Calculated properties

Task: estimate the r2SCAN+rVV10 result for RhS4Ta (Pmn21).
Answer: electron effective mass m* 1.20 m0

Task: estimate the r2SCAN+rVV10 result for K2NaScBi2 (Ibam).
Answer: mean Bader charge on potassium atoms 0.76 e, mean Bader charge on sodium atoms 0.77 e, mean Bader charge on scandium atoms 1.50 e and mean Bader charge on bismuth atoms -1.89 e